Simulation summary

Formula; Symmetry; System; Method; DOS within ~0.4 eV of EF [states/eV per atom]; Energy difference ΔE with respect to the unstrained lattice [meV per atom]; Stress along the uniaxial loading direction (positive for tension) [GPa]
Ga3Al3NAs5; Pm, No. 6; uniaxial [001] strain of -1.2%; DFT-PBEsol; 0.036; 1.157; -1.529